[HSE06 on r²SCAN geometries] SiC (polytype 3C, space group F-43m, dopant Ti, C-site dopant occupancy 6.25%, concentration 3.0×10²¹ cm⁻³), periodically repeated neutral impurity with 3m point symmetry, at the pure host's r2SCAN lattice constants, SOC not included (remark: not checked against measurements; the valence band edge is ill-defined): calculated second-lowest gap impurity band, mean position relative to the valence band maximum = 1.82 eV, calculated bottom of the second impurity band from the bottom of the gap, referenced to the valence band maximum = 1.23 eV, calculated top of the second-lowest impurity band in the gap above the valence band edge = 2.06 eV, fraction of states filled in the second-lowest impurity band in the band gap = 100 %, share on Ti of the second-lowest impurity band in the gap = 45 %, share on Ti's neighbours of the second-lowest impurity band in the gap = 24 %